DFT results

At the r2SCAN+rVV10 level, C14H34B18CoOS4 (space group P1, No. 1) shows an electrons per atom (filled shells, C 2p) of 2.8, a band centre from the valence band top (filled shells, C 2p) of -6.22 eV, an electrons per atom (filled shells, O 2p) of 4.9, a band centre from the valence band top (filled shells, O 2p) of -4.81 eV, an electrons per atom (filled shells, S 3p) of 3.7 and a band centre from the valence band top (filled shells, S 3p) of -5.01 eV.

At the r2SCAN level, Mg2Ni3Sn intermetallic (space group P63/mmc, No. 194) shows an electrons per atom (filled shells, Ni 3d) of 9.0, a band centre from the Fermi level (filled shells, Ni 3d) of -1.74 eV, an electrons per atom (filled shells, Sn 5s) of 1.6, a band centre from the Fermi level (filled shells, Sn 5s) of -8.23 eV, an electrons per atom (filled shells, Sn 5p) of 3.5 and a band centre from the Fermi level (filled shells, Sn 5p) of -3.88 eV.